DFT results

When a sheet of In2SeS (space group C2/m) (2 layers) is calculated with LDA, the computed smallest direct gap is 1.504 eV.